First-principles data

crystal & case & theory & remark & nuclear quadrupole coupling constant C_Q of ¹⁷O [MHz] & electric-field-gradient (EFG) asymmetry η \\
\hline
amorphous InGaZnO4 (cooled at 270 K/ps) & O atom (bonded to 1 In, 1 Ga and 1 Zn; 2.76 Å from the defect) at an O vacancy holding one H (charge -1; as H on metal; the missing O was bonded to 2 In and 1 Ga; nearest metals Zn at 1.5 Å, In at 1.9 Å, Zn at 2.1 Å, Zn at 2.6 Å and Ga at 3.0 Å) & r2SCAN & such values missed their lab check; a learned potential made the glass; metals trap two of the electrons, and in HSE06 such forms are almost never as stable as charge +1; includes a lasting rearrangement of the glass & 6.18 & 0.07 \\